Relaxed structures from a DFT study of the reaction Be (adatom) + In (top layer) → Be (top layer) + In (adatom) (incorporation of an adatom) on clean InAs(110)

They can include metastable forms and reference structures, such as a clean host or a free molecule. Learned potentials proposed many of the starting structures, and made any amorphous part.

A slab (As30BeH12In30), relaxed in r2SCAN+rVV10 with the first 24 atoms held:
73
Lattice="12.9031 0 0 0 12.1652 0 0 0 22.5" pbc="T T F"
H 0 1.01 6
H 4.301 1.01 6
H 8.602 1.01 6
H 0 7.093 6
H 4.301 7.093 6
H 8.602 7.093 6
H 2.151 3.679 6.18
H 6.452 3.679 6.18
H 10.753 3.679 6.18
H 2.151 9.761 6.18
H 6.452 9.761 6.18
H 10.753 9.761 6.18
In 0 0 7.429
In 4.301 0 7.429
In 8.602 0 7.429
As 2.151 4.562 7.429
As 6.452 4.562 7.429
As 10.753 4.562 7.429
In 0 6.083 7.429
In 4.301 6.083 7.429
In 8.602 6.083 7.429
As 2.151 10.645 7.429
As 6.452 10.645 7.429
As 10.753 10.645 7.429
In 6.442 2.928 9.506
In 10.772 2.945 9.531
In 2.155 2.962 9.543
In 2.13 9.033 9.535
In 6.442 9.024 9.53
In 10.771 9.042 9.544
As 0.016 1.421 9.607
As 4.291 1.413 9.61
As 8.608 1.425 9.623
As 4.288 7.513 9.605
As 8.609 7.528 9.591
As 12.899 7.494 9.622
As 6.453 4.479 11.639
As 2.145 4.435 11.733
As 10.79 4.482 11.677
In 4.274 5.981 11.726
In 8.625 5.979 11.694
As 6.41 10.489 11.737
As 10.774 10.521 11.749
In 0.034 12.04 11.717
In 4.256 12.022 11.717
In 8.576 11.982 11.692
In 0.041 6.041 11.816
As 2.14 10.446 11.767
In 6.352 2.909 13.737
As 4.214 1.414 13.841
As 8.662 7.642 13.762
As 0.022 1.428 13.856
As 8.607 1.442 13.911
In 10.829 3.007 13.852
As 4.308 7.434 13.932
In 2.097 3.058 14.022
In 2.07 8.92 14
In 6.418 9.023 13.973
In 10.95 9.008 13.954
As 0.012 7.287 14.105
In 8.634 5.736 15.451
In 4.294 11.616 15.547
In 4.167 5.376 15.562
In 8.622 11.535 15.555
In 0.026 11.633 15.572
Be 8.46 3.038 15.683
As 6.57 4.232 16.099
As 10.376 3.995 16.249
As 2.161 10.317 16.275
As 6.439 10.32 16.284
As 10.793 10.316 16.276
As 2.119 4.143 16.382
In 0.001 6.084 16.771

A slab (As30BeH12In30), relaxed in r2SCAN+rVV10 with the first 24 atoms held:
73
Lattice="12.9031 0 0 0 12.1652 0 0 0 22.5" pbc="T T F"
H 0 1.01 6
H 4.301 1.01 6
H 8.602 1.01 6
H 0 7.093 6
H 4.301 7.093 6
H 8.602 7.093 6
H 2.151 3.679 6.18
H 6.452 3.679 6.18
H 10.753 3.679 6.18
H 2.151 9.761 6.18
H 6.452 9.761 6.18
H 10.753 9.761 6.18
In 0 0 7.429
In 4.301 0 7.429
In 8.602 0 7.429
As 2.151 4.562 7.429
As 6.452 4.562 7.429
As 10.753 4.562 7.429
In 0 6.083 7.429
In 4.301 6.083 7.429
In 8.602 6.083 7.429
As 2.151 10.645 7.429
As 6.452 10.645 7.429
As 10.753 10.645 7.429
In 2.143 2.943 9.532
In 10.737 2.96 9.536
In 2.169 9.031 9.53
In 6.454 9.032 9.54
In 10.757 9.019 9.527
As 4.307 1.435 9.607
As 8.593 1.433 9.596
As 12.882 1.438 9.596
In 6.447 2.969 9.57
As 0.013 7.516 9.592
As 4.313 7.5 9.605
As 8.601 7.498 9.622
As 2.127 4.439 11.711
As 10.747 4.427 11.738
In 4.274 5.959 11.721
In 8.596 5.961 11.748
In 12.881 5.978 11.697
As 6.468 10.499 11.741
As 10.767 10.47 11.73
As 2.155 10.59 11.662
In 8.635 12.003 11.661
In 4.34 12.078 11.733
In 12.883 12.065 11.705
As 6.438 4.436 11.805
As 8.667 1.387 13.77
As 4.189 7.601 13.769
As 12.876 7.565 13.81
As 0.066 1.426 13.857
As 4.319 1.46 13.892
As 8.537 7.444 13.948
In 2.084 9.15 13.869
In 6.524 2.909 14.011
In 10.812 2.926 13.955
In 2.188 3.029 13.964
In 6.389 9.033 13.986
In 10.683 9.02 13.986
In 0.08 5.591 15.475
In 8.589 11.651 15.536
In 8.827 5.436 15.601
In 4.28 11.628 15.566
In 12.878 11.624 15.56
In 4.075 6.006 15.804
As 10.969 4.216 16.275
As 2.16 4.318 16.268
As 2.128 10.321 16.252
As 10.724 10.343 16.286
As 6.443 10.357 16.285
As 7.287 3.499 16.517
Be 6.029 5.1 16.668

A slab (As30BeH12In30), relaxed in r2SCAN+rVV10 with the first 24 atoms held:
73
Lattice="12.9031 0 0 0 12.1652 0 0 0 22.5" pbc="T T F"
H 0 1.01 6
H 4.301 1.01 6
H 8.602 1.01 6
H 0 7.093 6
H 4.301 7.093 6
H 8.602 7.093 6
H 2.151 3.679 6.18
H 6.452 3.679 6.18
H 10.753 3.679 6.18
H 2.151 9.761 6.18
H 6.452 9.761 6.18
H 10.753 9.761 6.18
In 0 0 7.429
In 4.301 0 7.429
In 8.602 0 7.429
As 2.151 4.562 7.429
As 6.452 4.562 7.429
As 10.753 4.562 7.429
In 0 6.083 7.429
In 4.301 6.083 7.429
In 8.602 6.083 7.429
As 2.151 10.645 7.429
As 6.452 10.645 7.429
As 10.753 10.645 7.429
In 6.444 2.935 9.513
In 10.758 2.939 9.533
In 2.151 2.957 9.533
In 2.153 9.041 9.545
In 6.432 9.03 9.536
In 10.77 9.043 9.542
As 0.012 1.419 9.613
As 4.291 1.418 9.609
As 8.598 1.417 9.611
As 0.006 7.509 9.611
As 4.291 7.502 9.622
As 8.607 7.538 9.582
As 6.442 4.486 11.643
As 2.156 4.44 11.713
As 10.756 4.451 11.705
In 0.011 5.977 11.735
In 8.611 5.988 11.676
As 10.781 10.541 11.73
In 4.282 12.02 11.707
In 8.575 11.993 11.695
In 0.042 12.061 11.744
In 4.281 6.01 11.783
As 2.154 10.456 11.783
As 6.417 10.473 11.752
As 4.308 1.419 13.836
As 8.575 1.442 13.807
In 6.411 3.002 13.812
As 8.608 7.628 13.761
As 0.041 1.479 13.876
In 10.75 2.949 13.897
As 12.883 7.477 13.917
In 2.215 3.015 13.965
In 2.204 8.921 14.011
In 6.358 8.997 13.997
In 10.789 9.096 13.969
As 4.314 7.313 14.075
Be 4.238 5.545 15.43
In 8.586 5.675 15.422
In 0.028 11.644 15.544
In 4.291 11.624 15.547
In 0.161 5.467 15.607
In 8.592 11.687 15.61
As 6.296 4.511 16.013
As 10.679 4.295 16.208
As 2.472 4.385 16.194
As 2.154 10.332 16.273
As 6.445 10.36 16.288
As 10.761 10.394 16.283
In 8.126 2.5 16.956

A slab (As30BeH12In30), relaxed in r2SCAN+rVV10 with the first 24 atoms held:
73
Lattice="12.9031 0 0 0 12.1652 0 0 0 22.5" pbc="T T F"
H 0 1.01 6
H 4.301 1.01 6
H 8.602 1.01 6
H 0 7.093 6
H 4.301 7.093 6
H 8.602 7.093 6
H 2.151 3.679 6.18
H 6.452 3.679 6.18
H 10.753 3.679 6.18
H 2.151 9.761 6.18
H 6.452 9.761 6.18
H 10.753 9.761 6.18
In 0 0 7.429
In 4.301 0 7.429
In 8.602 0 7.429
As 2.151 4.562 7.429
As 6.452 4.562 7.429
As 10.753 4.562 7.429
In 0 6.083 7.429
In 4.301 6.083 7.429
In 8.602 6.083 7.429
As 2.151 10.645 7.429
As 6.452 10.645 7.429
As 10.753 10.645 7.429
In 2.148 2.936 9.515
In 6.454 2.935 9.514
In 10.752 2.951 9.541
In 2.141 9.031 9.536
In 6.46 9.031 9.536
As 4.301 1.413 9.607
As 8.606 1.414 9.618
As 12.899 1.414 9.618
As 4.301 7.525 9.599
As 8.614 7.515 9.607
As 12.891 7.515 9.607
In 10.753 9.054 9.551
As 2.161 4.483 11.646
As 6.441 4.484 11.644
As 10.752 4.447 11.729
In 4.301 6.037 11.749
In 8.603 5.987 11.731
In 12.901 5.986 11.731
In 0.006 12.046 11.745
In 4.301 11.953 11.662
In 8.596 12.046 11.745
As 2.13 10.47 11.755
As 6.473 10.471 11.755
As 10.753 10.502 11.773
As 4.302 1.38 13.757
In 2.219 2.995 13.816
In 6.386 2.996 13.816
As 0.043 1.469 13.875
As 8.56 1.469 13.875
In 10.753 2.934 13.919
As 0.033 7.483 13.92
As 8.569 7.482 13.92
As 4.302 7.438 13.977
In 2.209 9.03 14.02
In 6.393 9.031 14.021
In 10.752 8.991 13.997
Be 4.303 5.695 15.288
In 0.026 5.463 15.588
In 8.576 5.462 15.588
In 0.015 11.635 15.554
In 8.585 11.636 15.554
In 4.3 11.814 15.773
As 2.511 4.531 15.981
As 6.094 4.531 15.98
As 10.753 4.155 16.301
As 2.162 10.382 16.305
As 6.44 10.383 16.307
As 10.752 10.368 16.265
In 4.3 2.5 16.891

A slab (As30BeH12In30), relaxed in r2SCAN+rVV10 with the first 24 atoms held:
73
Lattice="12.9031 0 0 0 12.1652 0 0 0 22.5" pbc="T T F"
H 0 1.01 6
H 4.301 1.01 6
H 8.602 1.01 6
H 0 7.093 6
H 4.301 7.093 6
H 8.602 7.093 6
H 2.151 3.679 6.18
H 6.452 3.679 6.18
H 10.753 3.679 6.18
H 2.151 9.761 6.18
H 6.452 9.761 6.18
H 10.753 9.761 6.18
In 0 0 7.429
In 4.301 0 7.429
In 8.602 0 7.429
As 2.151 4.562 7.429
As 6.452 4.562 7.429
As 10.753 4.562 7.429
In 0 6.083 7.429
In 4.301 6.083 7.429
In 8.602 6.083 7.429
As 2.151 10.645 7.429
As 6.452 10.645 7.429
As 10.753 10.645 7.429
In 2.142 2.951 9.531
In 6.461 2.952 9.531
In 10.753 2.955 9.545
In 2.147 9.022 9.526
In 6.455 9.022 9.526
In 10.753 9.045 9.544
As 4.301 1.441 9.588
As 8.604 1.423 9.609
As 12.901 1.423 9.609
As 4.301 7.5 9.623
As 8.611 7.507 9.61
As 12.894 7.507 9.61
As 2.133 4.42 11.717
As 6.469 4.421 11.717
As 10.753 4.412 11.75
In 4.301 5.92 11.721
In 8.61 5.964 11.726
In 12.895 5.964 11.726
As 2.156 10.514 11.71
As 6.447 10.513 11.712
As 10.753 10.552 11.731
In 4.302 12.046 11.676
In 0.016 12.072 11.742
In 8.587 12.072 11.743
As 4.301 1.473 13.788
As 8.555 1.45 13.907
As 0.049 1.451 13.906
As 8.609 7.507 13.87
As 12.897 7.507 13.87
In 2.192 8.955 13.863
In 6.41 8.954 13.866
In 10.753 9.027 13.911
In 10.753 2.944 13.997
In 2.196 3.049 14.013
In 6.409 3.047 14.013
As 4.302 7.352 13.966
Be 4.303 5.589 15.369
In 8.634 11.588 15.543
In 12.865 11.59 15.541
In 4.303 11.689 15.457
In 0.099 5.514 15.581
In 8.503 5.514 15.581
As 2.459 4.528 16.16
As 6.145 4.526 16.159
As 2.203 10.325 16.186
As 6.397 10.323 16.191
As 10.753 4.296 16.271
As 10.751 10.266 16.282
In 4.286 8.186 16.982

A slab (As30BeH12In30), relaxed in r2SCAN+rVV10 with the first 24 atoms held:
73
Lattice="12.9031 0 0 0 12.1652 0 0 0 22.5" pbc="T T F"
H 0 1.01 6
H 4.301 1.01 6
H 8.602 1.01 6
H 0 7.093 6
H 4.301 7.093 6
H 8.602 7.093 6
H 2.151 3.679 6.18
H 6.452 3.679 6.18
H 10.753 3.679 6.18
H 2.151 9.761 6.18
H 6.452 9.761 6.18
H 10.753 9.761 6.18
In 0 0 7.429
In 4.301 0 7.429
In 8.602 0 7.429
As 2.151 4.562 7.429
As 6.452 4.562 7.429
As 10.753 4.562 7.429
In 0 6.083 7.429
In 4.301 6.083 7.429
In 8.602 6.083 7.429
As 2.151 10.645 7.429
As 6.452 10.645 7.429
As 10.753 10.645 7.429
In 10.766 2.948 9.539
In 2.152 2.962 9.54
In 6.437 2.953 9.532
In 2.158 9.032 9.535
In 6.441 9.018 9.524
In 10.758 9.029 9.531
As 0.014 1.422 9.612
As 4.294 1.423 9.606
As 8.597 1.446 9.586
As 0.008 7.509 9.611
As 4.294 7.493 9.627
As 8.603 7.507 9.61
As 2.155 4.408 11.743
As 6.418 4.432 11.708
As 10.78 4.434 11.723
In 8.596 5.912 11.69
In 0.025 5.972 11.732
As 6.45 10.51 11.709
As 10.754 10.571 11.691
In 4.294 12.031 11.706
In 0.038 12.061 11.738
In 8.581 12.078 11.694
In 4.28 5.986 11.783
As 2.161 10.481 11.753
As 8.564 1.579 13.769
As 8.608 7.475 13.831
In 10.739 9.033 13.84
As 0.028 1.442 13.901
As 4.321 1.39 13.867
As 12.886 7.512 13.883
In 2.205 8.925 13.936
In 6.4 8.94 13.856
In 2.214 2.995 14.03
In 10.781 3.007 13.978
In 6.369 3.076 14.007
As 4.31 7.353 14.037
Be 4.312 5.596 15.411
In 8.584 11.781 15.404
In 0.075 11.589 15.543
In 0.131 5.512 15.587
In 4.222 11.581 15.552
In 8.507 5.513 15.661
As 2.468 4.493 16.152
As 6.143 4.502 16.179
As 6.525 10.374 16.155
As 10.663 10.399 16.163
As 10.781 4.297 16.282
As 2.146 10.214 16.305
In 8.573 8.411 16.956
